Simulation summary

| formula | space group | system | functional | remark | result |
|---|---|---|---|---|---|
| 4H-SiC | P63mc | Cl on C's site, 4H polytype, hexagonal (h) C site, charge -1, no free-carrier scattering, averaged over directions | r2SCAN + T-matrix and Boltzmann transport | this method missed its lab check on dopants that give free carriers; the defect's scattering is probably a little low | lattice thermal conductivity at 300 K (1e17 defects/cm³) 428 W/(m K); lattice thermal conductivity at 300 K (1e18 defects/cm³) 418 W/(m K); lattice thermal conductivity at 300 K (1e19 defects/cm³) 356 W/(m K); lattice thermal conductivity at 300 K (1e20 defects/cm³) 215 W/(m K); lattice thermal conductivity at 300 K (1e21 defects/cm³) 103 W/(m K) |
| amorphous mixed oxide of indium, gallium and zinc in the atomic proportions 1:2:1 | - | O atom (bonded to 3 Ga; 2.92 Å from the defect) at an O vacancy holding one H (charge +1; as H on metal; the missing O was bonded to 1 In and 2 Ga; nearest metals Ga at 1.9 Å, In at 2.1 Å, Ga at 2.4 Å, Zn at 2.8 Å and In at 3.6 Å) | LAK on r2SCAN geometries | such values missed their lab check; a learned potential made the glass | quadrupole coupling C_Q of ¹⁷O 5.00 MHz |
| Si on Se's site in free-standing monolayer 1T-HfSe2 | - | - | HSE06 | such sites, shapes and spins missed their lab check | net spin moment (charge +2) 0.0 μB; distance from the Si atom to its nearest neighbour, Se (charge +2) 2.43 Å; Bader charge of the Si atom (charge +2) 0.12 e; net spin moment (charge +1) 1 μB; distance from the Si atom to its nearest neighbour, Se (charge +1) 2.51 Å; Bader charge of the Si atom (charge +1) -0.36 e |
| amorphous phase of InGaZnO4 (3 K/ps quench) | - | O atom (of a hydroxyl; neighbours Ga at 1.95 Å (which has 5 O), In at 2.12 Å (6 O); H at 0.982 Å; 0.98 Å from the defect) at interstitial H (charge +1; as a hydroxyl; nearest metals Ga at 2.3 Å, Ga at 2.6 Å, In at 2.8 Å, Zn at 2.9 Å and In at 3.0 Å), spectral broadening 1 eV, measured ZnO peak used as the energy calibration standard | r2SCAN with half a core hole | such values missed their lab check; a learned potential made the glass; includes a lasting rearrangement of the glass | onset of the O K-edge absorption (where the cross-section reaches 0.25 Mb) 533.32 eV; centroid of the O K-edge absorption (over 528 to 548 eV) 540.41 eV; peak energy of the O K-edge absorption (1st of 3 peaks) 535.1 eV; peak energy of the O K-edge absorption (2nd of 3 peaks) 539.1 eV; peak energy of the O K-edge absorption (3rd of 3 peaks) 540.8 eV |
| InP (F-43m) with Zr on 3.12% of the In sites (6.1×10²⁰ cm⁻³) | - | periodic array of neutral dopants, at the undoped r2SCAN+rVV10 lattice, site symmetry -42m, no spin-orbit coupling | r²SCAN | the same calculation in HSE06 missed its lab check; another form is close in energy, and other methods may prefer it; dopant states pin the Fermi level, so the carrier count is an estimate | rise of the absorption edge (undoped host with as many electrons in rigid bands) 0.209 eV; optical effective mass (undoped host with as many electrons in rigid bands) 0.123 m_e; unscreened plasma energy (undoped host with as many electrons in rigid bands) 0.371 eV |
| (111) surface of cubic bixbyite Y2O3, initially clean, after substitution of 2 Br for each of 3.1 O atoms per nm² | - | reaction O(surface) + Br2(g) → 2 Br(surface) + 1/2 O2(g), surface unit cell of 1.94 nm² | HSE06//r2SCAN+rVV10 | not checked against measurements; a rebuilt layer, which a real surface needn't reach | mean reaction energy (from zero up to this coverage) -1.33 eV |
| a shorted capacitor of polar (Pca21) Hf0.5Zr0.5O2 (001) between N-ended ZrN(111) electrodes | - | 8 cation planes thick, ordered alloy, rock-salt ZrN strained to fit the film, abrupt single-domain model, polarization counted from cubic fluorite, at the interface that the polarization points away from | r2SCAN+rVV10 | not checked against measurements; the electrode is strained by up to 6.7%; an electrode reconstructed; the film reconstructed here | areal density of contacts from the film's Zr to the electrode's Zr 11.4 per nm²; shortest length of contacts from the film's Zr to the electrode's Zr 3.29 Å; mean length of contacts from the film's Zr to the electrode's Zr 3.68 Å; areal density of contacts from the film's Hf to the electrode's Zr 11.4 per nm²; shortest length of contacts from the film's Hf to the electrode's Zr 3.59 Å; mean length of contacts from the film's Hf to the electrode's Zr 3.84 Å |
| an O vacancy near the interface of amorphous Al2O3 on SnO(001) | - | 6.1 Å into the amorphous Al2O3 from interface 2, at a site bonded to 3 Al | HISS | one site in one model; shallow levels aren't counted; a lower structure may be missing | stable charge across the gap of SnO 2 e |
| HfZrO4 | Pc | Al on Zr's site next to N on O's site, polar orthorhombic phase, Hf and Zr in alternate (001) planes, charge -1, spin 1/2, on the O site with 1 Hf and 2 Zr at a mean 2.11 Å, about C1 symmetry, nucleus: Zr with 6 O at 2.02 to 2.35 Å and 1 N at 2.25 Å, 2.25 Å from the atom with the most spin | HSE06 | the isotropic part is numerically unsure by about 3 MHz; the isotropic part lacks core polarization | principal ⁹¹Zr hyperfine value (smallest in size) 9.51 MHz; principal ⁹¹Zr hyperfine value (middle in size) 11.1 MHz; principal ⁹¹Zr hyperfine value (largest in size) 12.3 MHz |
| oxidation of the Ge–Si bond in Ge(OH)3-SiH3 (a cluster model of SiGe) by aqueous H2O2 in the presence of F⁻ | - | 3 additional explicit solvent waters, etchant standard state 1 mol/L, etchant pieces together from the start, non-lowest alternative, multistep oxidation | ωB97M-V/C-PCM//B3LYP-D4 | this method missed its lab check; ωB97M-V's barriers for Ge and SiGe are far above those from measured etch rates | Gibbs energy barrier at 25 °C (largest rise from the reactants or any minimum reached first) 95.2 kJ/mol |
| Al(iPr-amd)I2 adsorbed on Al/Cu-terminated η2-CuAl(001) (axes b < c < a) | - | iPr-amd: N,N'-diisopropylacetamidinate | rev-vdW-DF2 | some starts fell apart, so it may be short-lived | Al-N bond length within the adsorbate 1.92 Å; longest Al-I bond length within the adsorbate 2.76 Å |
| amorphous mixed oxide of indium, gallium and zinc in the atomic proportions 1:4:1 | - | O atom (of a hydroxyl; neighbours Ga at 1.97 Å (which has 5 O), Ga at 2.03 Å (5 O); H at 0.976 Å; 0.98 Å from the defect) at interstitial H (charge +1; as a hydroxyl; nearest metals Ga at 2.5 Å, Ga at 2.5 Å, Ga at 2.7 Å, Ga at 2.7 Å and Ga at 2.8 Å) | LAK with a full core hole on r2SCAN geometries | such values missed their lab check; a learned potential made the glass | shift of the onset of the O K-edge absorption (relative to the same atom without the defect) 1.70 eV; shift of the centroid of the O K-edge absorption (relative to the same atom without the defect) 0.66 eV |
| P21/c monoclinic phase of HfO2 with Sc dopants on 9.38% of cation sites and V co-dopants on 9.38% | - | unstressed, disorder represented by a single Hf26Sc3V3O64 quasirandom cell | HSE06 | not checked against measurements | shortest edge of the pseudocubic cell 5.096 Å; middle edge of the pseudocubic cell 5.118 Å; longest edge of the pseudocubic cell 5.329 Å |
| a single Al adatom at an A step (with a square microfacet), with Sb in every second site of its edge, of Al(111) | - | - | transition-state theory on PBEsol with r2SCAN+rVV10's prefactor | the same calculation in r2SCAN+rVV10 missed its lab check on barriers; the adatom is metastable, as it's lower once it enters or rearranges the surface; the added element's arrangement is assumed | rate per path of descending the step by a hop (25 °C) 23000 s⁻¹; rate per path of descending the step by a hop (100 °C) 990000 s⁻¹; rate per path of descending the step by a hop (250 °C) 7.2e+07 s⁻¹; rate per path of descending the step by a hop (400 °C) 7.8e+08 s⁻¹ |
| the reaction RuCl2(CO)3* → RuCl2(CO)2* + CO* on Ru/Si-terminated CsCl-type RuSi(110) precovered with 16.5 Ru per nm² | - | 0.97 nm² cell | harmonic transition-state theory on optB88-vdW//rev-vdW-DF2 | the same calculation in rev-vdW-DF2 missed its lab check on clean surfaces' barriers; the surface itself rearranges; the program warned about an electronic state; may be too fast, as any rise to the separated fragments isn't counted | log10 of the reaction probability per collision from the gas (300 °C) 0.0 |
| HfO2 | Pca21 | Si on Hf's site next to Y on Hf's site, in its lowest form at each charge | HSE06 | not checked against measurements | relaxation volume (charge -1, Fermi level at the valence band top) 9.3 Å³; relaxation volume (charge -1, Fermi level at the conduction band bottom) 7.9 Å³; slope of the formation energy with tensile biaxial strain in the (001) plane (charge -1, Fermi level at the valence band top) -225 meV/%; slope of the formation energy with tensile strain under uniaxial stress along [100] (charge -1, Fermi level at the valence band top) -90 meV/% |
| hexagonal La2O3 | #164 | C_{O}, overall spin moment 2 μB when the defect charge is 0, 1 μB when it is -1 | HISS | the carrier changes its orbital on the way; such barriers missed their lab check, and real ones can be far lower | classical capture barrier from the configuration-coordinate curves (electron capture at charge 0) 0.63 eV; Marcus capture barrier (electron capture at charge 0) 0.64 eV |
| bare Ir(111) | - | band of the scissor of CH2 bonded to C and Ir (2 modes per cell) at the reacting site after the step ZnEt* → Zn* + Et* (earlier: ZnEt2 dissociates at its bond to Et), 1.0 nm² cell | r2SCAN+rVV10 | such values missed their lab check in r2SCAN+rVV10; noisy force constants; the product may have lower forms | harmonic wavenumber of the band's lowest mode 1416 cm-1; harmonic wavenumber of the band's highest mode 1427 cm-1 |
| bare (110)-oriented Mo | - | band of the bend of CH bonded to two C and Mo (mixed with the bend of CH bonded to two C and two Mo; the 2nd highest in wavenumber of 6 such; one mode per cell) at the reacting site after the step aniline → NHPh* + H* (aniline dissociates at a bond to H), 1.1 nm² supercell | r2SCAN+rVV10 | the product may have lower forms | share of the named motion in the band 47 % |
| adsorbed SiH2Cl2 → adsorbed SiHCl2 + adsorbed H on Ni/Si-terminated NiSi(111) bearing 1.9 Me-amd ligands per nm² | - | 1.54 nm² cell, Me-amd: N,N'-dimethylacetamidinate | harmonic transition-state theory on optB88-vdW//rev-vdW-DF2 | the same calculation in rev-vdW-DF2 missed its lab check on clean surfaces' barriers; the barrier may be too high, as the path starts above the reactants' lowest state; the layer rearranges into a higher form than its reference, and a lower one may exist; the search may have missed a lower arrangement of the layer; the saddle is mainly another motion than the bond's breaking | log10 of the reaction probability per collision from the gas (300 °C, if the layer doesn't block it) -2.3 |
| elementary step *SiBr2I → *SiBr2 + *I on the Si/Ti-terminated (131) facet of TiSi2 (C54 structure, a < b < c) | - | - | rev-vdW-DF2 | a reactant or product has no intact minimum | Si-I distance in the transition state (breaking bond) 3.19 Å; magnitude of the transition state's imaginary frequency (rigid slab) 62 cm-1; net Bader charge on the adsorbate in the transition state -0.84 e; zero-point correction to the forward barrier -0.01 eV |
| Sc occupying a single Si vacancy 4.2 Å below the MnP-type RhSi(011) surface with Si termination | - | indexed with b < a < c | rev-vdW-DF2 | this method missed its lab check on pure metals | substitution energy (Sc taken from solid Sc, Si returned to solid Si) 0.93 eV |
| first intermediate on the reaction path for Si–Ge cleavage by OH⁻(aq) in SiGe modeled as the Si(GeH3)(OH)2-GeH3 cluster | - | 2 further explicit waters, etchant at 1 mol/L, associative path; at this point: adduct | B3LYP-D4/C-PCM | - | Si-Ge distance (bond to the leaving group) 2.609 Å |
| corundum-type Ga2O3 | - | W_{Ga}, direction-averaged, q = +3, n_def = 1e20 cm⁻³, carrier-phonon scattering not included | r2SCAN + T-matrix and Boltzmann transport | this method missed its lab check on dopants that give free carriers; the defect's scattering is probably a little low | lattice thermal conductivity at 300 K (free paths limited by boundaries to 20 nm) 4.97 W/(m K); lattice thermal conductivity at 300 K (free paths limited by boundaries to 100 nm) 7.08 W/(m K); lattice thermal conductivity at 300 K (free paths limited by boundaries to 1000 nm) 10.1 W/(m K) |